Computed values

r2SCAN meta-GGA run on trigonal NbMoCo₈Al₂ in P3m1, Mo(Al)× defect (next to 3 Al, 12 Co and 1 Mo), 36 atoms per supercell (remark: doubtful) finished: net spin moment of the cell = 41.76 μB
r2SCAN meta-GGA run on monoclinic Ni₂CuAuTe₈ in C2/m finished: formation energy = -0.1 eV per atom
HSE06 hybrid DFT run on Zr3GeO8 in I-42m, Ti substituting for Zr (4-fold site), 1 in 6 (remark: doubtful: it includes the strain energy of another functional's geometry) finished: substitution energy = 1.5 eV
WC run on CsBr2 in I4/mmm, (110) surface, 13.8 Å film finished: electron affinity = 3.6 eV